Calculated properties

adsorbate-free Mo (110) facet, In atom (in C2H6In; bonded to 2 C, and to 4 Mo of the surface) of the adsorbed product of the step InMe3 → InMe2* + Me*, adsorbed at an areal density of 0.89/nm² | PBEsol ΔSCF on r2SCAN+rVV10 geometries (remark: not checked against measurements; the product may have lower forms) | core-level In 3d5/2 binding-energy shift (relative to In bonded to 3 C in gaseous InMe3, after adding the adsorbate-free surface's work function) -1.99 eV
SiO2 on Si(110), Si dangling bond (backed by three Si, a centre of the Pb family) near the interface, 0.7 Å into the Si from interface 2, total charge 0, reaction: Si• + H2O → Si-OH + H | HSE06 (remark: one path at one site in one model; the bonds that change differ from those named; the released atom ends up bonded, not free; the products have a lower arrangement; not checked against measurements) | activation energy for the reverse reaction, E_a,r 0.56 eV
gaseous GaMe3(OH2), name: aquatrimethylgallium | ωB97X-D3(BJ) | Hirshfeld charge on Ga 0.42 e | lowest sum of Hirshfeld atomic charges over one CH3 ligand -0.21 e | most positive Hirshfeld ligand charge q(CH3) -0.20 e | Hirshfeld charge on the aqua ligand 0.20 e
a-InGaZnO4, O atom (of a hydroxyl; neighbours Ga at 1.84 Å (which has 5 O), Zn at 2.00 Å (5 O); H at 0.995 Å; 1.0 Å from the defect) at interstitial H (charge -1; as a hydroxyl; nearest metals Zn at 2.3 Å, Ga at 2.5 Å, Zn at 2.8 Å, Ga at 2.9 Å and Ga at 3.2 Å) | r2SCAN (remark: such values missed their lab check; a learned potential made the glass; it may ionize in a larger cell; metals trap two of the electrons, and in HSE06 such forms are almost never as stable as charge +1; includes a lasting rearrangement of the glass) | ¹⁷O quadrupolar coupling constant C_Q 5.84 MHz | asymmetry parameter η of the electric field gradient tensor 0.68
SiCl4 adsorbed on the α-quartz SiO2(0001) surface bearing 9.7 F atoms per nm², molecularly adsorbed at 0.70 per nm² | r2SCAN+rVV10 | shortest nonbonded Cl···F distance between adsorbate Cl and surface F 3.20 Å | largest Δd(Si-Cl) on adsorption 0.003 Å
the aqueous cleavage of the Si-N bond of Si(NH2)2F-NHSiH3 (a cluster model of silicon nitride) by F⁻, 6 further explicit waters, etchant at 1 mol/L, associative path | ωB97M-V/SMD//B3LYP-D4 (remark: this method missed its lab check; the change with temperature is unreliable; probably overstates the barrier, as another protonated group would leave first; ωB97M-V's Si-N barriers are far below those from measured etch rates) | largest free energy barrier at 80 °C measured from the reactants or any preceding minimum 65.9 kJ mol⁻¹ | common logarithm of the transition-state theory (TST) rate per bond per second in 1 molar etchant at 80 °C 3.1
SiHI3 adsorbed on Si-terminated Mo5Si3(110) | rev-vdW-DF2 (remark: this method missed its lab check on binding energies) | ΔG_ads (harmonic approximation, 200 °C, 10 Pa) 0.46 eV | ΔG_ads (harmonic approximation, 300 °C, 10 Pa) 0.73 eV | ΔG_ads (harmonic approximation, 400 °C, 10 Pa) 0.99 eV
bixbyite indium sesquioxide, Zn-H pair (Zn_In–H_i), charge 0, on the In site with 6 O at 2.13 to 2.23 Å, atom: In with 6 O at 2.12 to 2.50 Å, 3.4 Å from the defect | r2SCAN | net Bader charge on In in the ground state 1.94 e | In Bader charge variation ΔQ with respect to the perfect lattice 0.00 e